| Crystal | System | Method | Remark | Gain in potential energy (at 344.4 fs) [eV] | Gain in potential energy (at 386.4 fs) [eV] | Gain in potential energy (at 596.4 fs) [eV] |
|---|---|---|---|---|---|---|
| Si(100)-(2×1), with one Cl on each dimer atom | one impact of a neutral 50 eV Ar atom, incident at 55° from the normal, on a line that passes 0.91 Å from Cl 1.9 Å above the top and 1.65 Å from Si 1.2 Å below the top, slab at 0 K, depths below the host's highest atom, negative above it | r²SCAN molecular dynamics | one trajectory, not a mean | 19.81 | 16.70 | 16.25 |